| Crystal | Case | Method | Remark | Result |
|---|---|---|---|---|
| encounter complex for gas-phase conversion of InF3 and SiH2Cl2 into InHF2 and SiHCl2F by ligand exchange | multiplicity: singlet | ωB97X-D3(BJ) | - | entropy relative to the separated reactants at 298 K and 1 bar -147.4 J/(mol K); bond length d_In–Cl of the additional bond between the two reacting species 2.56 Å; Mayer bond order (MBO) of the additional In–Cl bond linking the reactants 0.38; sum of Hirshfeld charges on the atoms of the first reactant -0.17 e |
| amorphous Al2O3 with 7.2 F/nm² | ligand transfer F* + Si(CH3)3(NMe2) → NMe2* + SiF(CH3)3, which hands NMe2 to a top Al atom (originally bonded to 2 O and 2 F), simulation cell with a 1.11 nm² cross-section parallel to the surface | rev-vdW-DF2//r2SCAN+rVV10 | r2SCAN+rVV10 missed its lab check on barriers; a higher saddle may lie on the way; one patch of a glass that a learned potential made; the surface is metastable, as it has a lower form | activation energy Ea, referenced to the adsorbed state 1.03 eV; saddle-point energy relative to the separated reactants -0.09 eV; barrier for the reverse step, starting from the adsorbed products 0.30 eV; overall barrier including desorption (largest rise from any state to a later one) 1.03 eV |